First-principles data

[r²SCAN] Sc₂Au₃In (space group P3̄m1): average QTAIM atomic volume of Sc = 10.8 Å³, average QTAIM atomic volume of Au = 25.2 Å³, average QTAIM atomic volume of In = 18.8 Å³
[r2SCAN+U] CoGa₂GeO₆ (space group C2/c): average QTAIM atomic volume of Co = 9.0 Å³, average QTAIM atomic volume of Ga = 8.5 Å³, average QTAIM atomic volume of Ge = 6.1 Å³, average QTAIM atomic volume of O = 12.2 Å³
[r²SCAN] CdAl₂SiO₆ (space group C2/c): average QTAIM atomic volume of Cd = 15.3 Å³, average QTAIM atomic volume of Al = 3.3 Å³, average QTAIM atomic volume of Si = 2.9 Å³, average QTAIM atomic volume of O = 15.2 Å³
[r²SCAN] Sc2InSe4 (space group Cmcm): average QTAIM atomic volume of Sc = 10.8 Å³, average QTAIM atomic volume of In = 20.9 Å³, average QTAIM atomic volume of Se = 31.0 Å³
[r²SCAN] CsUO₂(SeO₃)Cl (space group P2₁/c): average QTAIM atomic volume of Cs = 38.3 Å³, average QTAIM atomic volume of U = 14.9 Å³, average QTAIM atomic volume of Se = 18.0 Å³, average QTAIM atomic volume of Cl = 35.6 Å³, average QTAIM atomic volume of O = 17.3 Å³
[r2SCAN+U] Sr₂TiF₇ (space group P2₁/c): average QTAIM atomic volume of Sr = 15.7 Å³, average QTAIM atomic volume of Ti = 8.3 Å³, average QTAIM atomic volume of F = 13.5 Å³
[r²SCAN] ordered Ni₃Sn₀.₇₅Si₀.₂₅ (space group P4/mmm): average QTAIM atomic volume of Ni = 11.4 Å³, average QTAIM atomic volume of Sn = 14.6 Å³, average QTAIM atomic volume of Si = 11.0 Å³
[r²SCAN] BaPd₄As₂ (space group Cmmm): average QTAIM atomic volume of Ba = 26.1 Å³, average QTAIM atomic volume of Pd = 18.5 Å³, average QTAIM atomic volume of As = 21.1 Å³
[r2SCAN+rVV10] Rb₃UPu₂Te₆ (space group C2/m): average QTAIM atomic volume of Rb = 30.0 Å³, average QTAIM atomic volume of U = 24.6 Å³, average QTAIM atomic volume of Pu = 23.9 Å³, average QTAIM atomic volume of Te = 50.4 Å³
[r²SCAN] Pd₄PtAg₃ (space group C2/m): average QTAIM atomic volume of Pd = 15.8 Å³, average QTAIM atomic volume of Pt = 18.0 Å³, average QTAIM atomic volume of Ag = 15.0 Å³
[r2SCAN+U] Ag2FeF8 (space group P-3m1): average QTAIM atomic volume of Ag = 16.8 Å³, average QTAIM atomic volume of Fe = 6.5 Å³, average QTAIM atomic volume of F = 13.7 Å³
[r²SCAN] SrCaAu (space group Pnma): average QTAIM atomic volume of Sr = 23.8 Å³, average QTAIM atomic volume of Ca = 17.6 Å³, average QTAIM atomic volume of Au = 53.3 Å³
[r²SCAN] Er₅S₇ (space group C2/m): average QTAIM atomic volume of Er = 14.9 Å³, average QTAIM atomic volume of S = 27.1 Å³
[r²SCAN] SmCuW₂O₈ (space group P1̄): average QTAIM atomic volume of Sm = 15.1 Å³, average QTAIM atomic volume of Cu = 13.6 Å³, average QTAIM atomic volume of W = 9.2 Å³, average QTAIM atomic volume of O = 13.5 Å³
[r2SCAN+rVV10] TlHgBr₃ (space group P2₁/m): average QTAIM atomic volume of Tl = 32.0 Å³, average QTAIM atomic volume of Hg = 23.0 Å³, average QTAIM atomic volume of Br = 35.8 Å³
[r2SCAN+U] Ni₃(BO₃)₂ kotoite: average QTAIM atomic volume of Ni = 9.0 Å³, average QTAIM atomic volume of B = 1.4 Å³, average QTAIM atomic volume of O = 11.8 Å³
[r2SCAN+U] A-site-ordered perovskite GdCu₃Fe₄O₁₂: average QTAIM atomic volume of Gd = 13.4 Å³, average QTAIM atomic volume of Cu = 9.1 Å³, average QTAIM atomic volume of Fe = 7.2 Å³, average QTAIM atomic volume of O = 10.9 Å³
[r²SCAN] Ca2Pd6BAs (space group Pmmn): average QTAIM atomic volume of Ca = 13.6 Å³, average QTAIM atomic volume of Pd = 20.5 Å³, average QTAIM atomic volume of B = 6.2 Å³, average QTAIM atomic volume of As = 19.5 Å³
[r2SCAN+U] FeCO3 (space group C2/c): average QTAIM atomic volume of Fe = 9.6 Å³, average QTAIM atomic volume of C = 2.9 Å³, average QTAIM atomic volume of O = 12.2 Å³
[r²SCAN] Hf2CrAl (space group P4/mmm): average QTAIM atomic volume of Hf = 16.5 Å³, average QTAIM atomic volume of Cr = 17.4 Å³, average QTAIM atomic volume of Al = 20.2 Å³
[r²SCAN] LiPaGeS₄ (space group Imma): average QTAIM atomic volume of Li = 4.3 Å³, average QTAIM atomic volume of Pa = 18.9 Å³, average QTAIM atomic volume of Ge = 16.5 Å³, average QTAIM atomic volume of S = 32.3 Å³
[r²SCAN] AcAg₃Sc₄O₁₂ (space group Im3̄): average QTAIM atomic volume of Ag = 14.3 Å³, average QTAIM atomic volume of Sc = 8.2 Å³, average QTAIM atomic volume of Ac = 19.0 Å³, average QTAIM atomic volume of O = 12.4 Å³
[r2SCAN+rVV10] Cs₃SbBr₆ (space group P4₂/m): average QTAIM atomic volume of Cs = 37.9 Å³, average QTAIM atomic volume of Sb = 20.2 Å³, average QTAIM atomic volume of Br = 40.0 Å³
[r²SCAN] Sr2Pt4GaAs3 (space group P-4m2): average QTAIM atomic volume of Sr = 17.7 Å³, average QTAIM atomic volume of Pt = 23.2 Å³, average QTAIM atomic volume of Ga = 14.7 Å³, average QTAIM atomic volume of As = 18.5 Å³
[r²SCAN] Zr₄TiCo (space group P4/mcc): average QTAIM atomic volume of Zr = 20.0 Å³, average QTAIM atomic volume of Ti = 21.3 Å³, average QTAIM atomic volume of Co = 19.5 Å³
[r²SCAN] ScMn₆Sn₂Ge₄ (space group P6/mmm): average QTAIM atomic volume of Sc = 11.2 Å³, average QTAIM atomic volume of Mn = 12.2 Å³, average QTAIM atomic volume of Sn = 20.5 Å³, average QTAIM atomic volume of Ge = 18.1 Å³
[r²SCAN] Sc₅In (space group Cm): average QTAIM atomic volume of Sc = 20.6 Å³, average QTAIM atomic volume of In = 37.1 Å³
[r²SCAN] Y₃BS₆ (space group Cmc2₁): average QTAIM atomic volume of Y = 14.7 Å³, average QTAIM atomic volume of B = 4.2 Å³, average QTAIM atomic volume of S = 27.9 Å³
[r²SCAN] Zr₂RhGe (space group Pmc2₁): average QTAIM atomic volume of Zr = 14.7 Å³, average QTAIM atomic volume of Rh = 23.2 Å³, average QTAIM atomic volume of Ge = 22.4 Å³
[r2SCAN+rVV10] TlIBr (space group I4/mmm): average QTAIM atomic volume of Tl = 31.5 Å³, average QTAIM atomic volume of I = 46.2 Å³, average QTAIM atomic volume of Br = 33.8 Å³
[r²SCAN] Al₂O₃ (space group Cmc2₁): average QTAIM atomic volume of Al = 3.6 Å³, average QTAIM atomic volume of O = 19.2 Å³
[r2SCAN+rVV10] Li₃TlTiS₄ (space group P4̄3m): average QTAIM atomic volume of Li = 3.9 Å³, average QTAIM atomic volume of Tl = 36.7 Å³, average QTAIM atomic volume of Ti = 10.0 Å³, average QTAIM atomic volume of S = 41.3 Å³